PBE gives Mg4ZnO5 in I4/mmm a formation energy of -2.44 eV atom⁻¹. PBE+D3(BJ) predicts that Mo$_2$S$_8$TaTi in P3m1, #156 has a formation energy of -1.11 eV atom⁻¹. SCAN predicts that inverse perovskite AlCSc$_3$ has a formation energy of -0.71 eV atom⁻¹. PBE predicts that NaHgP in P4/nmm has a formation energy of -0.24 eV atom⁻¹. MACE-MPA-0 (machine-learned potential) predicts that CoMnSb$_4$ in P2/m, #10 has a formation energy of -0.11 eV atom⁻¹. PET-OMat-S (machine-learned potential) gives a freestanding sheet of AsCd$_2$I a formation energy of -0.30 eV atom⁻¹. PBE gives Bi$_2$LiNaO$_6$ in R3, #146 a formation energy of -1.16 eV atom⁻¹. PET-MAD-S 1.6 (machine-learned potential) gives BiPPb$_2$S$_6$ in C2/m, #12 a formation energy of -0.25 eV atom⁻¹. PBEsol gives FeGa13 in C2/m a formation energy of 0.02 eV atom⁻¹. SevenNet-l3i5 (machine-learned potential) predicts that BCT-zinc(II) oxide has a formation energy of -1.41 eV atom⁻¹. As measured, ZnO (zincite, P63mc) has a formation enthalpy of -348 kJ/mol (298 K). MACE-MPA-0 (machine-learned potential) gives AuLaSn in P6$_3$mc, #186 a formation energy of -0.88 eV atom⁻¹. SevenNet-l3i5 (machine-learned potential) gives Ga4AlN5 in R-3m a formation energy of -0.24 eV atom⁻¹. PW91 gives Rb3NbSe4 in I-42m (remark: doubtful: it includes the strain energy of another functional's geometry) a formation energy of -1.09 eV atom⁻¹. PBE gives Ag2Cu3InSn2 in Pm a formation energy of 0.07 eV atom⁻¹. rev-vdW-DF2 predicts that Mo$_3$NbSe$_8$ in Imm2, #44 has a formation energy of -0.69 eV atom⁻¹. PBE gives BSi$_2$Ta$_6$ in P-62m, #189 a formation energy of -0.44 eV atom⁻¹. MACE-MPA-0 (machine-learned potential) predicts that C$_2$N$_3$Nb$_3$Ta$_2$ in Amm2, #38 has a formation energy of -0.73 eV atom⁻¹. revPBE gives WMo3N4 in P-3m1 (remark: doubtful: it includes the strain energy of another functional's geometry) a formation energy of -0.37 eV atom⁻¹. PBE predicts that sodium orthostannate (Na$_4$SnO$_4$) in P-1, #2 has a formation energy of -1.57 eV atom⁻¹. PBEsol predicts that fluorite-type PtSn$_2$ in Fm-3m, #225 has a formation energy of -0.49 eV atom⁻¹. PBEsol gives CuAu-type GaInP$_2$ a formation energy of -0.28 eV atom⁻¹. PBE gives AuAg2Sn in Amm2 a formation energy of -0.05 eV atom⁻¹. LAK predicts that WSTe in P-6m2 (remark: doubtful: it includes the strain energy of another functional's geometry) has a formation energy of -0.28 eV atom⁻¹. r²SCAN gives Ti3NbSi3Ge in Pm, No. 6 (remark: doubtful: it includes the strain energy of another functional's geometry) a formation energy of -0.46 eV atom⁻¹.